AgGaS4Zn2 in #121 | hybrid DFT (HSE06) | magnetization M 0.00 μB per atom
Pd2InAl in P4/mmm | DFT (r2SCAN) | compression modulus 146 GPa
CaFe2O4-type BaGd2O4, (100) slab | DFT (r2SCAN) | surface formation energy 0.93 J/m²
Cr2MnS4 in #12 | Boltzmann equation in r2SCAN (remark: without scattering by spins) | highest-to-lowest directional ratio of lattice thermal conductivity κl at 300 K obtained by solving the BTE with r2SCAN force constants 2.48 | lattice contribution to the thermal conductivity along the least conducting axis at 300 K, calculated by solving the BTE with the r²SCAN functional 3.48 W/m·K | lattice thermal conductivity (κxx + κyy + κzz)/3 at 300 K (r2SCAN, BTE) 5.85 W/m·K
GePY2 in #63 | hybrid DFT (HSE06) (remark: without scattering by electrons; metallic, and in good metals electrons carry most of the heat; the lattice part leaves out scattering by electrons, so may be too high) | a-axis lattice thermal conductivity at 300 K (BTE, HSE06) 13.67 W/m·K | HSE06 phonon thermal conductivity in the b direction at 300 K from Boltzmann transport theory 4.42 W/m·K | HSE06 lattice thermal conductivity κ_lat in the c direction at 300 K from the phonon Boltzmann equation 12.62 W/m·K | orientation-averaged phonon thermal conductivity at 300 K excluding phonon-isotope scattering (BTE with the HSE06 hybrid functional) 10.58 W/m·K | κph at 300 K along the most thermally conductive direction, from the BTE at the HSE06 level 13.67 W/m·K
Ge3Sc4 in #220 | DFT (r2SCAN) | magnetization M 0.00 μB per atom
Cu2SnTe4Tl2 in #42 | DFT (r2SCAN) | calculated density 7.36 g/cm³ | energy relative to competing phases 24 meV atom⁻¹ | atomisation energy per atom 2.93 eV per atom
ABW-type CsFeO4Si | DFT (r2SCAN) | cell volume per atom 17.3 A^3/atom
Sc2SeS in R3m | DFT (r2SCAN) | calculated density 4.39 g/cm³ | energy relative to competing phases 39 meV atom⁻¹ | atomisation energy per atom 5.36 eV per atom | density of states at the Fermi level 0.14 per eV per atom
W2AlSi3 in C2 | DFT (r2SCAN) | cell volume per atom 13.7 A^3/atom
Ag2CdSe2SiTe2 in #5 | ensemble Monte Carlo (on r2SCAN's valleys corrected by HSE06) | average electron velocity over the first 50 nm at 20 kV/cm 1.32 10⁷ cm/s | electron drift velocity vd at E = 20 kV/cm 1.335 10⁷ cm/s
P2V in #12 | DFT (r2SCAN) | magnetization M 0.00 μB per atom
YCo2Ga3 in Cmcm | DFT (r2SCAN) | shear modulus 52 GPa | Young's modulus 135 GPa
C2CrSc in #194, (10-10) slab | DFT (r2SCAN) | surface formation energy 1.93 J/m²
As4Pr5S in #87 | DFT (r2SCAN) | cell volume per atom 27.6 A^3/atom
Cs4O in #141, (101) slab | r2SCAN+rVV10 (remark: perhaps lowered by a distortion) | surface formation energy 0.06 J/m²
AsNa in #19 | derived from AMSET without the carriers' screening of phonons (r2SCAN's bands fitted to HSE06's, with spin-orbit coupling), and from the phonons' Boltzmann equation (r2SCAN) | figure of merit zT at 600 K and optimal hole doping, with κl scaled from its 300 K value 0.372
Co4Zn in I4/m | phonons alone in PBEsol, with the spins held in order, at 300 K | phonon-limited electron MFP at 300 K 30.2 nm | phonon-limited electrical resistivity at 300 K 4.70 μΩ-cm
double perovskite AlCa2O6Ta | r2SCANh | magnetization M 0.00 μB per atom
calcite-type ScBO3 in R-3c | hybrid DFT (HSE06) | κph at 300 K along the most thermally conductive direction, from the BTE at the HSE06 level 18.77 W/m·K
GdNbO4 in #15 | an independent-particle absorption spectrum (r2SCAN, shifted to HSE06's gap) | calculated absorption onset relative to the band gap 0.13 eV
V5B6 in Cmmm | DFT (r2SCAN) | r2SCAN square-wire resistivity ρ (w = 8 nm, T = 300 K, any SOC correction included) 21.4 μΩ-cm | Drude momentum relaxation time of electrons at 300 K in r2SCAN, with any spin-orbit coupling correction included 22.0 fs | phonon contribution to the resistivity at 77 K from Ziman's formula with the r2SCAN functional and any spin-orbit coupling (SOC) correction 0.45 μΩ-cm | bare plasma frequency from the r2SCAN functional, after any correction for spin-orbit effects 4.20 eV | temperature coefficient of the phonon-limited resistivity at 300 K (r2SCAN, with any spin-orbit correction) 0.493 % per K | electrical resistivity anisotropy ratio (max/min) 1.47
NaSb in #14 | DFT (r2SCAN) | BTE-calculated LTC along the a axis at 300 K using r2SCAN 0.55 W/m·K | κph(300 K) parallel to b from the Peierls–Boltzmann equation at the r²SCAN level 1.05 W/m·K | κph ∥ c (300 K, BTE, r2SCAN) 0.54 W/m·K | phonon MFP at 50% of cumulative κL at 300 K from the Boltzmann transport equation with r2SCAN 14.9 nm | isotope-pure κph at T = 300 K, averaged over directions (BTE, r2SCAN) 0.72 W/m·K | four-phonon scattering rate of heat-carrying phonons normalized to their total rate at 300 K (Boltzmann equation, r2SCAN functional) 8.6 %
antiperovskite InNSm3 | DFT (r2SCAN) | formation energy per atom -1.11 eV per atom
Cd17Tl2 in #166 | DFT (r2SCAN) | cell volume per atom 23.6 A^3/atom
PdSe in P42/m | DFT (r2SCAN) | hyperbolic window width ΔE 0.00 eV | chroma C* 2 | color coordinate L* 74 | a* value 2 | b* component in CIE L*a*b* color space 0.0 | solar absorptance of a flat surface 51 %
α-Fe2O3 in R-3c | PBEsol+DMFT at 600 K with no U on the anions, paramagnetic, at long wavelengths | DMFT refractive index n in the long-wavelength limit 1.95; vs expt.: refractive index 3.01 (at 589 nm, 298 K)
BeS2Zn in #122, temperature: 300, grain: 250 | Boltzmann equation in r2SCAN | lattice thermal conductivity (κxx + κyy + κzz)/3 at 300 K (r2SCAN, BTE) 21.14 W/m·K | lattice contribution to the thermal conductivity along the least conducting axis at 300 K, calculated by solving the BTE with the r²SCAN functional 21.01 W/m·K | highest-to-lowest directional ratio of lattice thermal conductivity κl at 300 K obtained by solving the BTE with r2SCAN force constants 1.01 | r2SCAN Boltzmann-equation mean phonon linewidth relative to frequency at 300 K 0.60 % | wave-like tunneling fraction of the lattice thermal conductivity at 300 K from the Boltzmann transport equation with r2SCAN 1.00 % | κl,avg at T = 300 K and grain size d = 250 nm from r²SCAN Boltzmann transport calculations 9.75 W/m·K
Bi5Ca8Pb in #82 | r2SCAN+rVV10 with the gap of HSE06, with independent particles | film k at 193 nm 1.89 | n_film(193 nm) 1.02 | thickness for OD 3 at 193 nm 60 nm
Cd2CuSc in #139 | DFT (r2SCAN) | formation energy per atom -0.21 eV per atom
Ba2Zn2Sb2O in P63/mmc | r2SCAN+rVV10 | BTE-calculated LTC along the a axis at 300 K using r2SCAN 3.62 W/m·K | κph(300 K) parallel to b from the Peierls–Boltzmann equation at the r²SCAN level 3.62 W/m·K | κph ∥ c (300 K, BTE, r2SCAN) 2.79 W/m·K | phonon MFP at 50% of cumulative κL at 300 K from the Boltzmann transport equation with r2SCAN 20.7 nm | isotope-pure κph at T = 300 K, averaged over directions (BTE, r2SCAN) 3.39 W/m·K | four-phonon scattering rate of heat-carrying phonons normalized to their total rate at 300 K (Boltzmann equation, r2SCAN functional) 6.8 %
VO(PO4) in P4/n | G0W0 from r2SCAN | calculated lowest direct G₀W₀ quasiparticle gap including SOC 4.10 eV | calculated ΔEg (direct minus fundamental, SOC-corrected G0W0) 0.08 eV